Compound, Case, Functional, Remark, Result
amorphous phase of InGaZnO4 (270 K/ps quench), "Zn atom (neighbours O at 1.94, 2.01 and 2.13 Å; H at 1.66 Å; nearest metal In at 3.02 Å; 1.48 Å from the defect) at an O vacancy holding one H (charge -1; as H on metal; the missing O was bonded to 1 In, 1 Ga and 1 Zn; nearest metals Zn at 1.5 Å, Ga at 2.0 Å, In at 2.8 Å, In at 3.2 Å and Ga at 3.3 Å)", r²SCAN, "such values missed their lab check; a learned potential made the glass; it may ionize in a larger cell; metals trap two of the electrons, and in HSE06 such forms are almost never as stable as charge +1", ⁶⁷Zn quadrupolar coupling constant C_Q 24.2 MHz; η_Q 0.45
amorphous organosilicate dielectric (SiCOH) averaging 0.67 methyl groups per silicon atom (simulated as Si27C18O45H54), "reaction Si-O + H2S → Si-SH + H-O of one molecule with one Si-O bond, at one 1.64 Å bond picked for a low product, with the attacked Si bonded to 3 O and 1 C, and the leaving O to 2 Si at an angle of 134° to the bond, in the product", r²SCAN+rVV10, the glass is a bond-switching model, net charge on the attacked Si by Bader partitioning 3.02 e; leaving O Bader charge -1.47 e; Bader charge of the sulfur from the molecule -0.70 e; Bader charge of the transferred hydrogen 0.64 e
TaCl5 adsorbed on the clean Co(0001) surface, "coverage 1.19 per nm², intact", r²SCAN+rVV10, -, surface deformation energy 0.29 eV; E(adsorbate in adsorbed geometry) − E(relaxed free adsorbate) 2.58 eV; adsorbate-surface interaction energy relative to the deformed fragments -5.89 eV; non-local dispersion part of the adsorption energy -0.90 eV; adsorption ΔZPE 0.00 eV; harmonic wavenumber of the highest-frequency adsorbate mode 339 1/cm
Mo(110) with a top layer of composition Mo0.75Ru0.25, -, r²SCAN+rVV10, the added element's arrangement is assumed, work function 4.70 eV